DFT results

DD-RSH-CAM gives Ptᵢ in zinc-blende ZnS a nearest-neighbour Pt–S distance, charge state +2 of 2.42 Å and a nearest-neighbour Pt–S distance, charge state 0 of 2.26 Å.